First-principles data

| compound | symmetry | functional | result | lab value |
|---|---|---|---|---|
| TaSbO₄ | Pc, no. 7 | r2SCAN shifted to the HSE06 gap | refractive index at 589 nm (at 22° from c) 2.26; refractive index at 589 nm (along b) 2.28; refractive index at 589 nm (at 31° from a) 2.41 | TaSbO4 (stibiotantalite, Pna21): refractive index 2.457 (at 589 nm, greatest principal value) |
| Ni₆SnGe | P-6m2, no. 187 | DFT (r2SCAN) | unscreened plasma energy of free electrons 4.07 eV; least unscreened plasma energy over polarisations 3.24 eV; lowest plasmon 17.42 eV; plasmonic quality −ε1/ε2 at 633 nm 0.31; sunlight absorbed by an opaque piece 38 %; daylight through a 10 nm film 27 % | - |
| NaCa₂SbO | P4/mmm, no. 123 | DFT (r2SCAN) | electrons per atom (filled shells, Sb 5s) 1.7; band centre from the valence band top (filled shells, Sb 5s) -8.27 eV; electrons per atom (filled shells, Sb 5p) 4.9; band centre from the valence band top (filled shells, Sb 5p) -1.31 eV; electrons per atom (filled shells, O 2p) 5.4; band centre from the valence band top (filled shells, O 2p) -3.14 eV | - |
| AgScTe₂ | R-3m, no. 166 | r2SCAN+SOC | valence spin splitting 0.00 meV; valence spin splitting coefficient α 0.00 eV Å; conduction spin splitting 0.00 meV; conduction spin splitting coefficient α 0.00 eV Å | - |